Simulation summary

The reaction O-H* + HfCl4 → O-HfCl3* + HCl at a full inhibitor layer of benzotriazole (bound by benzotriazole + OH* → C6H4N3* + H2O; 2.1 per nm²) on amorphous SiO2 with 4.1 OH/nm² (1.45 nm² cell, gas at 10 Pa) was studied in transition-state theory on HSE06-D3(BJ)//r2SCAN+rVV10 (remark: not checked against measurements; one patch of a glass that a learned potential made; the slab has a lower form; with estimated vibrations), where its Arrhenius activation energy of the surface reaction starting from the adsorbed state at 250 °C equals 0.84 eV, its log10 of the surface reaction rate constant relative to the adsorbed state, k in s⁻¹, T = 250 °C equals 5.0 and its log10 of the reactive sticking coefficient at 250 °C equals -1.1. The reaction Hf(NEtMe)4 → C12H31HfN4* + H* (by C-H scission; Hf(NEtMe)4 = tetrakis(ethylmethylamido)hafnium) at a full inhibitor layer of acetic acid (bound by AcOH → C2H3O2* + ½ H2; 7.6 per nm²), less one molecule per cell, on clean (0001) facet of Ru (1.57 nm² cell, gas at 10 Pa) was studied in transition-state theory on optB88-vdW//r2SCAN+rVV10 (remark: not checked against measurements; with estimated vibrations), where its Arrhenius activation energy of the surface reaction starting from the adsorbed state at 250 °C equals 1.11 eV, its log10 of the surface reaction rate constant relative to the adsorbed state, k in s⁻¹, T = 250 °C equals -1.0, its log10 of the backward rate constant (s⁻¹) at 250 °C equals 12.0 and its log10 of the reactive sticking coefficient at 250 °C equals -13.5. Within transition-state theory on rev-vdW-DF2//r2SCAN+rVV10, the reaction AlMe3 → C3H8Al* + H* (by C-H scission; AlMe3 = trimethylaluminium) at a full inhibitor layer of (dimethylamino)trimethylsilane (bound by SiMe3(NMe2) → SiC5H14N* + ½ H2; 2.0 per nm²) on clean (110) facet of W (1.48 nm² cell, gas at 10 Pa) (remark: not checked against measurements; from a constrained structure, not a true saddle; other bonds change too; the top may be a constrained point on the way into the layer; with estimated vibrations) is found to have an Arrhenius activation energy of the surface reaction starting from the adsorbed state at 250 °C of 0.38 eV, a log10 of the surface reaction rate constant relative to the adsorbed state, k in s⁻¹, T = 250 °C of 8.4, a log10 of the backward rate constant (s⁻¹) at 250 °C of -5.7 and a log10 of the reactive sticking coefficient at 250 °C of -4.4. The reaction O-H* + MoO2Cl2 → O-MoO2Cl* + HCl at a full inhibitor layer of tris(dimethylamino)(methyl)silane (bound by SiMe(NMe2)3 + H* → SiC5H15N2* + C2H7N; 1.8 per nm²), less one molecule per cell, on amorphous Al2O3 with 7.2 OH/nm² (1.11 nm² cell, gas at 10 Pa) was studied in transition-state theory on rev-vdW-DF2//r2SCAN+rVV10 (remark: not checked against measurements; one patch of a glass that a learned potential made; other bonds change too; the slab has a lower form; with estimated vibrations), where its Arrhenius activation energy of the surface reaction starting from the adsorbed state at 400 °C equals 0.39 eV, its log10 of the surface reaction rate constant relative to the adsorbed state, k in s⁻¹, T = 400 °C equals 10.3, its log10 of the backward rate constant (s⁻¹) at 400 °C equals 8.6, its activation energy from the local Arrhenius slope for gaseous product desorption at 400 °C equals 0.67 eV, its common logarithm of k_des in s⁻¹ for the volatile product at 400 °C equals 10.6 and its log10 of the reactive sticking coefficient at 400 °C equals 0.0. Within transition-state theory on rev-vdW-DF2//r2SCAN+rVV10, the reaction HfCl4 → HfCl3* + Cl* at a full inhibitor layer of 3-hexyne (bound by hexyne → C6H9* + ½ H2; 3.0 per nm²), less one molecule per cell, on clean (111) facet of Pt (1.67 nm² cell, gas at 10 Pa) (remark: not checked against measurements; with estimated vibrations) is found to have an Arrhenius activation energy of the surface reaction starting from the adsorbed state at 250 °C of 0.49 eV, a log10 of the surface reaction rate constant relative to the adsorbed state, k in s⁻¹, T = 250 °C of 8.4, a log10 of the backward rate constant (s⁻¹) at 250 °C of 11.4 and a log10 of the site-normalized forward reaction rate in s⁻¹ at 250 °C, treating the reaction as irreversible of 4.1. Within transition-state theory on rev-vdW-DF2//r2SCAN+rVV10, the reaction O-H* + HfCp(NMe2)3 → O-Hf(C5H5)(NMe2)2* + HNMe2 (HfCp(NMe2)3 = (cyclopentadienyl)tris(dimethylamido)hafnium) at a full inhibitor layer of aniline (bound by aniline + OH* → C6H6N* + H2O; 4.2 per nm²), less one molecule per cell, on amorphous HfO2 with 6.7 OH/nm² (1.19 nm² cell, gas at 10 Pa) (remark: not checked against measurements; a surface atom is drawn up, over an unknown barrier; an unconfirmed saddle; one patch of a glass that a learned potential made; with estimated vibrations) is found to have an Arrhenius activation energy of the surface reaction starting from the adsorbed state at 250 °C of 1.48 eV, a log10 of the surface reaction rate constant relative to the adsorbed state, k in s⁻¹, T = 250 °C of -4.0, a log10 of the backward rate constant (s⁻¹) at 250 °C of 12.7 and a log10 of the reactive sticking coefficient at 250 °C of -17.2. Within transition-state theory on r2SCAN+rVV10, the reaction Ru(PhEt)(Et-chd·H)* + H2 → Ru(Et-chd·H)(H2)* + PhEt on Cu2O(100) with 5.6 bridging OH per nm² (a model of copper's native oxide), carrying the product of O-H* + Ru(PhEt)(Et-chd) → O-Ru(PhEt)(Et-chd·H)* (1.43 nm² cell, gas at 10 Pa) (remark: not checked against measurements; a lower path may exist; from a constrained structure, not a true saddle; with estimated vibrations) is found to have an Arrhenius activation energy of the surface reaction starting from the adsorbed state at 250 °C of 0.94 eV, a log10 of the pre-exponential factor for the reaction from the adsorbed state in s⁻¹ at 250 °C of 11.4, a log10 of the surface reaction rate constant relative to the adsorbed state, k in s⁻¹, T = 250 °C of 2.3 and a log10 of the reactive sticking coefficient at 250 °C of -9.9. Within transition-state theory on r2SCAN+rVV10, the reaction N-H* + Si(nPr)(OMe)3 → N-Si(nPr)(OMe)2* + MeOH (Si(nPr)(OMe)3 = trimethoxy(propyl)silane) on AlN(0001) surface terminated by NH2 on three quarters of the top Al and by NH3 on the remaining quarter (1.00 nm² cell, gas at 10 Pa) (remark: this method missed its lab check on sticking probabilities; a higher saddle may lie on the way; the polar slab has an unscreened field) is found to have an Arrhenius activation energy of the surface reaction starting from the adsorbed state at 250 °C of 1.59 eV, a log10 of the pre-exponential factor for the reaction from the adsorbed state in s⁻¹ at 250 °C of 9.6, a log10 of the surface reaction rate constant relative to the adsorbed state, k in s⁻¹, T = 250 °C of -5.8, a log10 of the backward rate constant (s⁻¹) at 250 °C of 6.6 and a log10 of the reactive sticking coefficient at 250 °C of -17.0. Within transition-state theory on r2SCAN+rVV10, the reaction [C6H6N]* + Mo(NMe2)4 → NMe2* + [C6H6N]Mo(NMe2)3 (Mo(NMe2)4 = tetrakis(dimethylamido)molybdenum) at a full inhibitor layer of aniline (bound by aniline → C6H6N* + ½ H2; 4.5 per nm²) on bare TiN(100) (1.78 nm² cell, gas at 10 Pa) (remark: not checked against measurements; from a constrained structure, not a true saddle; its electronic state is in doubt; with estimated vibrations) is found to have an Arrhenius activation energy of the surface reaction starting from the adsorbed state at 250 °C of 4.08 eV, a log10 of the pre-exponential factor for the reaction from the adsorbed state in s⁻¹ at 250 °C of 8.0 and a log10 of the surface reaction rate constant relative to the adsorbed state, k in s⁻¹, T = 250 °C of -31.3. The reaction O-H* + hexyne → O-(hexyne·H)* (hexyne = 3-hexyne) on amorphous WO3 with 4.1 OH per nm² (a model of tungsten's native oxide) (1.46 nm² cell, gas at 10 Pa) was studied in transition-state theory on HSE06-D3(BJ)//r2SCAN+rVV10 (remark: r2SCAN+rVV10 missed its lab check on sticking probabilities; one patch of a glass that a learned potential made), where its Arrhenius activation energy of the surface reaction starting from the adsorbed state at 250 °C equals 0.84 eV, its log10 of the surface reaction rate constant relative to the adsorbed state, k in s⁻¹, T = 250 °C equals 4.1, its log10 of the backward rate constant (s⁻¹) at 250 °C equals -4.1 and its log10 of the site-normalized forward reaction rate in s⁻¹ at 250 °C, treating the reaction as irreversible equals -1.5. The reaction MoO2Br2 → MoO2Br* + Br* on clean (0001) facet of Co (0.84 nm² cell, gas at 10 Pa) was studied in transition-state theory on r2SCAN+rVV10 (remark: this method missed its lab check on sticking probabilities; the adsorbed molecule has a nearly broken bond), where its Arrhenius activation energy of the surface reaction starting from the adsorbed state at 250 °C equals 0.07 eV, its log10 of the pre-exponential factor for the reaction from the adsorbed state in s⁻¹ at 250 °C equals 11.9, its log10 of the surface reaction rate constant relative to the adsorbed state, k in s⁻¹, T = 250 °C equals 11.2 and its log10 of the site-normalized forward reaction rate in s⁻¹ at 250 °C, treating the reaction as irreversible equals 4.1. The reaction NH2* + Hhfac → hfac* + NH3 (Hhfac = hexafluoroacetylacetone (enol)) on amorphous Si3N4 with 4.3 NH2 and 4.3 NH per nm² (1.16 nm² cell, gas at 10 Pa) was studied in transition-state theory on HSE06-D3(BJ)//r2SCAN+rVV10 (remark: r2SCAN+rVV10 missed its lab check on sticking probabilities; a lower path may exist; its edge-sharing tetrahedra may be unusually reactive; one patch of a glass that a learned potential made; the slab has a lower form), where its Arrhenius activation energy of the surface reaction starting from the adsorbed state at 250 °C equals 0.80 eV, its log10 of the surface reaction rate constant relative to the adsorbed state, k in s⁻¹, T = 250 °C equals 5.1, its log10 of the backward rate constant (s⁻¹) at 250 °C equals 4.1 and its log10 of the reactive sticking coefficient at 250 °C equals -6.8.